Computed values

Task: estimate the LDA result for In-substituted perovskite BaTiO3 (1 In_Ti + 1 H_i per 8 f.u.) (lowest arrangement found, stress-free, space group P1) (remark: not checked against measurements).
Answer: calculated energy band gap 2.18 eV

Task: estimate the r²SCAN+rVV10 result for wurtzite-phase AlN in which arsenic occupies 2.08% of the anion positions (stress-free, Al48N47As cell) (remark: the same calculation in HSE06 missed its lab check).
Answer: calculated energy band gap (counting any defect levels) 3.77 eV

Q: What does r²SCAN+rVV10 give for the 8-formula-unit SrTiO3 perovskite supercell with 1 Pb substituted for Sr (stress-free, space group R3) (remark: not checked against measurements)?
A: The calculated energy band gap is 2.48 eV.

Q: What does r²SCAN+rVV10 give for wurtzite AlN alloyed with Sr and Ge at 25% and 25% of the cation sites, respectively (stress-free, one quasi-random Al24Sr12Ge12N48 cell) (remark: the same calculation in HSE06 missed its lab check)?
A: The calculated energy band gap (counting any defect levels) is 1.20 eV.

Q: What does HSE06 on r²SCAN+rVV10 geometries give for layered hexagonal (held flat) AlN with Mg on 25% of the cation sites and Hf on 25% of the cation sites, with the dopants filling adjacent basal planes in turn (stress-free, Al24Mg12Hf12N48 cell) (remark: this method missed its lab check)?
A: The calculated energy band gap (counting any defect levels) is 3.16 eV.

Q: What does DD-PBE0 on r²SCAN+rVV10 geometries give for Sr5Sn4O13 in Cmc2_1, #36?
A: The calculated energy band gap is 4.43 eV.

Task: estimate the DD-PBE0 on r²SCAN+rVV10 geometries result for a superlattice of alternating (110) layers of perovskite SrTiO3 and SrHfO3 (1 and 3 cation planes in turn, stress-free, space group P21) (remark: not checked against measurements).
Answer: calculated energy band gap 5.29 eV

Task: estimate the HSE06 on r²SCAN+rVV10 geometries result for antipolar orthorhombic (Pbca) Hf0.5Zr0.5O2 with Sr on 6.25% of the cation sites and Nb on 12.5% of the cation sites (stress-free, one quasi-random Hf13Zr13Nb4Sr2O64 cell) (remark: not checked against measurements).
Answer: calculated energy band gap (counting any defect levels) 4.03 eV